Calculations on AgCu3N in Pm-3m with GGA-PBEsol yield a ΔEf of 0.19 eV per atom.

Calculations on PbAl2ZrO6 in P4/mmm with MACE-MPA-0 (machine-learned potential) yield a ΔEf of -2.61 eV per atom.